Computed values

Cd7Cu [Cmmm]
functional: GGA-PBEsol
DOS near E<sub>F</sub> (about ±0.2 eV): 0.286 states/eV per atom

CoIn<sub>2</sub>Si<sub>2</sub> [#12]
functional: r²SCAN
volume: 17.3 Å³ per atom